- pair of neutral Al and Ta atoms in vacuum, lowest electronic state found, unrestricted calculation: scalar-relativistic CCSD(T) (remark: less sure, as one determinant describes the pair poorly; unlike r2SCAN's) 2M_S at R = 2 Å 0.00
- surface site with coordination number 5 on α-AlF3(01-12), top Al atom (originally bonded to 5 F) carrying 1 NMe2 (the surface has 1 F fewer), periodic surface cell, 1.92 nm² in area: r2SCAN+rVV10 (remark: a state may be metastable) net Bader charge on the Al atom 2.63 e, total ligand charge from Bader analysis -0.74 e, Al atom outward displacement 0.20 angstrom, shortest surface bond of the Al atom 1.79 angstrom, number of surface bonds retained by the Al atom 5
- PO surface species on a NbSi2(10-12) slab with silicon termination: r2SCAN+rVV10//rev-vdW-DF2 (remark: the same calculation in rev-vdW-DF2 missed its lab check; some starts fell apart, so it may be short-lived) formation energy w.r.t. H2O(g) + PH3(g) + H2(g) -1.20 eV
- the product complex of the gas-phase protolysis InF3 + HI → InF2I + HF, singlet: ωB97X-D3(BJ) length of the In–F bond that is cleaved in the reaction 2.32 angstrom, bond order (Mayer) of the In–F bond broken on going from reactants to products 0.28, length of the H–I bond that is cleaved in the reaction 4.23 angstrom, bond order (Mayer) of the H–I bond broken on going from reactants to products 0.00, distance between the In and I atoms that become bonded in the reaction 2.56 angstrom, Mayer bond order (MBO) of the In–I bond created during the reaction 1.16
- bare W(110), reaction Mo(cht)(CO)3 → Mo(cht)(CO)2* + CO* (Mo(cht)(CO)3 = tricarbonyl(cycloheptatriene)molybdenum) at a full inhibitor layer of acetic acid (bound by AcOH → C2H3O2* + ½ H2; 7.4 per nm²), less one molecule per cell,, 1.48 nm² cell: r2SCAN+rVV10 (remark: an unconfirmed saddle) d(Mo–C) of the reacting pair at the TS 3.19 angstrom, d(C–W) of the reacting pair at the TS 3.46 angstrom
- 4H-silicon carbide (No. 186), defect pair of a P-on-Si substitution and N in an interstitial position, 4H polytype, charge +1, spin 1/2, on the quasi-cubic site of Si, about C1 symmetry, nucleus: C with 1 P at 1.80 Å and 3 Si at 1.88 to 1.93 Å, 2.72 Å from the atom with the most spin: PBEsol on HSE06 geometries carbon-13 contact hyperfine coupling 16.7 MHz, anisotropic ¹³C HFC A_aniso (A∥ = A_iso + 2A_aniso) 3.30 MHz, N↑ − N↓ in the atom's Voronoi cell 0.030 electrons
- gaseous GaH3(CO)⁺, doublet, cation of: carbonyltrihydridogallium: ωB97X-D3(BJ) net Hirshfeld charge on the Ga atom 0.60 e, lowest H Hirshfeld atomic charge -0.02 e, most positive H net atomic charge by Hirshfeld partitioning 0.06 e, total Hirshfeld charge of the carbon monoxide ligand 0.31 e, Hirshfeld spin on Ga 0.34, lowest Hirshfeld atomic spin density among the H atoms -0.01
- aqueous reaction of water with the InAs model cluster InCl2(H2O)-AsH2 that breaks the In–As bond, model with 3 extra explicit waters, bond hydrolysis in pure water: LC-ωPBE-D3(BJ)/SMD//B3LYP-D4 (remark: this method missed its lab check; the metal has fewer neighbors than in many solids, so may react far more easily than its film; the metal may hold too few waters; ωB97M-V's barriers on metals are below measured ones) Gibbs free energy barrier at 25 °C (largest rise from the reactants or any preceding minimum) 69.8 kJ mol⁻¹, log10 of the Eyring rate constant per bond (s⁻¹) in pure water at 25 °C 0.6
- amorphous In2O3, In atom (neighbours O at 2.04, 2.06, 2.09 and 2.10 Å; nearest metal In at 3.29 Å; 2.84 Å from the defect) at interstitial H (charge +1; as a hydroxyl; nearest metals In at 2.7 Å, In at 2.8 Å, In at 3.1 Å, In at 3.2 Å and In at 3.2 Å): r2SCAN (remark: such values missed their lab check, which had only other elements; a learned potential made the glass; includes a lasting rearrangement of the glass) nuclear quadrupole interaction constant C_Q(¹¹⁵In) -227 MHz, EFG asymmetry parameter η 0.55
- rocksalt-structured GaN with substitutional Si (18.8% of cation sites) and charge-compensating cation vacancies (6.25% of cation sites), no applied stress, one SQS realization with cell contents Ga36Si9N48: r2SCAN+rVV10 volume per cation 18.02 Å3
- pair of neutral He and Te atoms in vacuum, pair potential normalized to the Coulomb repulsion of the bare nuclei, lowest electronic state obtained: scalar-relativistic r2SCAN (remark: not checked against measurements) interatomic screening function at 0.35 Å separation 0.146, interatomic screening function at 0.4 Å separation 0.119, interatomic screening function at 0.45 Å separation 0.0985, interatomic screening function at 0.5 Å separation 0.0828, interatomic screening function at 0.6 Å separation 0.0600, interatomic screening function at 0.7 Å separation 0.0435
- amorphous SiO2 with 4.1 OH/nm², reaction O-H* + Ru(PhEt)(Et-chd) → O-Ru(PhEt)(Et-chd·H)* (Ru(PhEt)(Et-chd) = (1-ethyl-1,4-cyclohexadiene)(ethylbenzene)ruthenium) at a full inhibitor layer of bis(dimethylamino)dimethylsilane (bound by SiMe2(NMe2)2 + H* → SiC4H12N* + C2H7N; 2.1 per nm²), less one molecule per cell,, 1.45 nm² of surface per supercell: r2SCAN+rVV10 (remark: a spectator ligand has slipped on or left its metal; one patch of a glass that a learned potential made; the reference layer relaxed to a lower form; the slab has a lower form) net Bader charge of the reacting O atom at the TS -1.49 e, net Bader charge of the reacting H atom at the TS 0.34 e, net Bader charge of the reacting Ru atom at the TS 0.75 e, net Bader charge of the reacting C atom at the TS -0.22 e
- atomic Cl adsorbed on Si-terminated hexagonal MoSi2(10-11): RPBE//rev-vdW-DF2 (remark: the same calculation in rev-vdW-DF2 missed its lab check) adsorption energy (negative values indicate binding) -3.03 eV, energy of formation from HCl(g) and H2(g) -0.83 eV
- GaF3 (01-12) with one GaF3 unit added, reaction Ga* + F* + HCl(g) → GaCl* + HF(g) at the added Ga atom (originally bonded to 6 F), periodic surface cell, 2.01 nm² in area: r2SCAN+rVV10 (remark: not checked against measurements) ΔE of ligand uptake -0.31 eV
- gas-phase negative ion formation via e⁻ + BF(OH2) → B(OH2) + F⁻: CCSD(T)//ωB97X-D3(BJ) (remark: not checked against measurements; the neutral has a lower form) Eth (thermochemical, 0 K) 4.31 eV
- Hf single atom on pristine 1T-phase SnS2 monolayer, free-standing, saddle-point geometry for through-sheet diffusion: r2SCAN+rVV10 structural deformation energy of the sheet 7.02 eV
- LaF3(0001), ligand transfer F* + Al(CH3)3 → CH3* + AlF(CH3)2, which hands CH3 to a top La atom (originally bonded to 9 F), periodic surface cell, 1.33 nm² in area: HSE06-D3(BJ)//r2SCAN+rVV10 (remark: not checked against measurements) adsorption energy of the reactant in the initial state, negative when bound -1.60 eV, energy of the adsorbed products relative to the separated reactants, before desorption -0.40 eV
- B_Ni defect 2.1 Å beneath the Al/Ni-terminated (110) surface of NiAl, B does not stay on-site when relaxed: r2SCAN+rVV10 on rescaled rev-vdW-DF2 geometries (remark: the same calculation in rev-vdW-DF2 missed its lab check on pure metals) energy to replace one nickel atom with boron, referred to gaseous BH3 less 3/2 H2 and to ferromagnetic solid nickel 1.45 eV, energy change on moving the impurity to this site from an equivalent site 4.2 Å below the surface -0.36 eV
- polar orthorhombic (Pca21) ZrO2 with Y on 6.25% of the cation sites, Gd on 6.25% of the cation sites and compensating vacancies on 3.12% of the O sites, stress-free, one quasi-random Zr28Y2Gd2O62 cell, single domain, axis 1 the long one and 3 along the polarization as counted from fluorite: LDA (remark: not checked against measurements; a more distorted form of the stress-free polar phase is lower) d33 -3.7 pm/V, d31 13.2 pm/V, d32 -6.6 pm/V, d15 3.1 pm/V, d24 15.1 pm/V, d33,f of a substrate-clamped film along the c axis -1.74 pm/V
- short-circuited capacitor of tetragonal P4mm BaTiO3(001) with TiN(001) electrodes, 16 cation planes thick, ending in TiO2 below and BaO above, rock-salt TiN strained to fit the film, abrupt single-domain model, polarized away from the top interface, planes counted from the interface that the polarization points away from: r2SCAN+rVV10 (remark: not checked against measurements; the electrode is strained by up to 6.1%) average cation charge from Bader analysis in cation layer 13 1.56 e, average cation charge from Bader analysis in cation layer 14 2.27 e, average cation charge from Bader analysis in cation layer 15 1.56 e, average cation charge from Bader analysis in cation layer 16 2.08 e
- H-covered Si(110) surface, apart from the reacting sites, reaction AsH3(g) → AsH2* + H* (dissociative adsorption) at two bonded surface atoms (bare Ge and bare Ge), slab model with a 1.25 nm² lateral cell: HSE06-D3(BJ)//r2SCAN+rVV10 with a CCSD(T) cluster correction (remark: r2SCAN+rVV10 missed its lab check on barriers) activation barrier from the adsorbed state 0.78 eV, ETS − E(separated reactants) 0.05 eV, ΔE‡_rev 2.09 eV
- low-density amorphous InGaZnO4 (5.53 g/cm³), Zn atom (bonded to 4 O; 3.79 Å from the defect) at an O vacancy holding one H (charge -1; as H on metal; the missing O was bonded to 1 In, 1 Ga and 2 Zn; nearest metals Zn at 1.9 Å, Ga at 1.9 Å, In at 2.3 Å, Zn at 2.4 Å and Ga at 3.5 Å): LAK on r2SCAN geometries (remark: such values missed their lab check; a learned potential made the glass; it may ionize in a larger cell; metals trap two of the electrons, and in HSE06 such forms are almost never as stable as charge +1) ⁶⁷Zn quadrupolar coupling constant C_Q 36.3 MHz
- ruthenium aluminide (No. 221), Ar-on-Al substitution: r2SCAN + defect scattering theory (remark: not checked against measurements; may not be converged with the cell's size) Δρ0/c in the dilute limit 1.84 μΩ cm per at.%
- the fifth intermediate in the aqueous cleavage of the Si-N bond of Si(NH2)3-NH2 (a cluster model of silicon nitride) by water (helped by acetic acid), 3 further explicit waters, etchant at 1 mol/L, associative path; at this point: adduct: ωB97M-V/SMD//B3LYP-D4 Si-N Wiberg bond order (bond to the leaving group) 0.47, intrinsic atomic orbital partial charge on the central silicon atom 1.73 e, intrinsic atomic orbital (IAO) charge of the departing nitrogen -0.77 e, Wiberg bond index (WBI) for the new Si-O bond 0.70
- the gas-phase dissociative ionization e⁻ + MoCl5(NH2) → MoCl4(NH2) + Cl⁺ + 2 e⁻: ωB97M-V//ωB97X-D3(BJ) (remark: not checked against measurements) Eth (thermochemical, 0 K) 13.86 eV
- gas-phase reaction NbCl5(PH3) → NbCl5 + PH3: PBE0-D3(BJ) interatomic distance from niobium to the phosphorus atom of the leaving ligand in the reactant 2.704 angstrom, Wiberg-Mayer bond order to the leaving group (total) 0.44, relaxed force constant (1/compliance constant) of the scissile bond 76 N/m, q_Bader(LG), reactant (LG = leaving group) 0.17 e, De (frozen fragment geometries) 103 kJ mol⁻¹
- the Σ5 (001) twist grain boundary in diamond-cubic Si: r2SCAN r_max of interstitial sites (site centre to nearest nucleus) 2.56 angstrom
- aqueous acid attack by H3O⁺ on cluster-modeled low-k organosilicate (Si(CH3)(OH)2-OSi(OH)3) with hydrolytic Si-O bond rupture, explicit solvation by 3 further H2O, 1 mol dm⁻³ etchant, by an associative mechanism: ωB97M-V/SMD//B3LYP-D4 (remark: this method missed its lab check; probably too high, as the hydronium must stay beside the bond) Gibbs energy change ΔG for forming the prereaction complex from the separated reactants at 25 °C 26.6 kJ mol⁻¹, free energy of TS1 (Si–O formation with H transfer) relative to the isolated reactants at 25 °C 88.7 kJ mol⁻¹, free energy ΔG of the reaction intermediate referenced to infinitely separated reactants (adduct, 25 °C) 88.0 kJ mol⁻¹, G(TS2) − G(separated reactants) for Si–O bond breaking with H transfer at 25 °C 97.2 kJ mol⁻¹, ΔG of the product complex vs. separated reactants (25 °C) 49.6 kJ mol⁻¹
- the gas-phase protolysis Al(CH3CH(CH3)O)(CH3)2 + N2H4 → Al(NH2NH)(CH3)2 + CH3CH(CH3)OH: CCSD(T)//ωB97X-D3(BJ) ΔHr(T = 298 K) 43.4 kJ mol⁻¹
- a-GaZnO (Ga:Zn = 5:1), O atom (bonded to 3 Ga; 2.65 Å from the defect) at an O vacancy (charge +2; the missing O was bonded to 3 Ga and 1 Zn; nearest metals Ga at 1.9 Å, Zn at 2.4 Å, Ga at 2.4 Å, Ga at 2.5 Å and Ga at 3.2 Å): HSE06 on r2SCAN geometries (remark: such values missed their lab check; a learned potential made the glass) ¹⁷O NMR quadrupolar coupling parameter C_Q 6.40 MHz
- titanium mononitride (No. 225), I at a vacancy trap on the Ti sublattice: RPBE on rescaled r2SCAN geometries (remark: not checked against measurements; the small cell strains the interstitial, raising its energy) log10 of the vacancy concentration per host atom required to trap 50% of the I at 100 °C -58.6, log10 of the vacancy concentration per host atom required to trap 50% of the I at 400 °C -32.6, log10 of the vacancy concentration per host atom required to trap 50% of the I at 800 °C -20.5
- amorphous In-Ga-Zn-O (In:Ga:Zn = 1:1:4), Ga atom (bonded to 4 O; 3.73 Å from the defect) at an O vacancy holding one H (charge -1; as H on metal; the missing O was bonded to 1 In and 2 Zn; nearest metals Zn at 1.9 Å, Zn at 1.9 Å, In at 2.5 Å, Zn at 3.0 Å and Ga at 3.1 Å): LAK on r2SCAN geometries (remark: such values missed their lab check; a learned potential made the glass; metals trap two of the electrons, and in HSE06 such forms are almost never as stable as charge +1; includes a lasting rearrangement of the glass) quadrupole interaction constant C_Q of the ⁷¹Ga nucleus -13.6 MHz